DFT results

| Compound | System | Theory | Remark | Result |
|---|---|---|---|---|
| H-covered diamond (110) surface | neutral Al atom on C's site, 1.07 nm² supercell | RPBE//r2SCAN+rVV10 | r2SCAN+rVV10 missed its lab check | segregation energy from the fifth atomic layer to the top atomic layer (negative if favourable) -3.51 eV; segregation energy from the fifth atomic layer to the third atomic layer (negative if favourable) -0.37 eV; segregation energy from the fifth atomic layer to the fourth atomic layer (negative if favourable) -0.08 eV; segregation energy from the fifth atomic layer to the top atomic layer, with that site's H gone to the gas as ½ H2 (negative if favourable) -2.84 eV |
| clean cation-polar (A) GaAs(111)-2×2 surface | neutral Cd atom on Ga's site, 1.66 nm² supercell | HSE06-D3(BJ)//r2SCAN+rVV10 | r2SCAN+rVV10 missed its lab check; its electronic state is in doubt | segregation energy from the fifth atomic layer to the top atomic layer (negative if favourable) -0.62 eV; segregation energy from the fifth atomic layer to the third atomic layer (negative if favourable) -0.28 eV |
| clean GaN (11-20) facet | neutral Ca atom on Ga's site, 1.14 nm² supercell | r2SCAN+rVV10 | this method missed its lab check; includes a rearrangement of the surface | segregation energy from the fifth atomic layer to the top atomic layer (negative if favourable) -2.63 eV |